{"formula": "WOS", "sg": "P4/nmm, tetragonal", "xc": "r2SCAN meta-GGA", "incompressibility [GPa]": 66}
{"formula": "Co2Zr8N", "sg": "C2/m, monoclinic", "xc": "SevenNet-0 (machine-learned potential)", "incompressibility [GPa]": 107}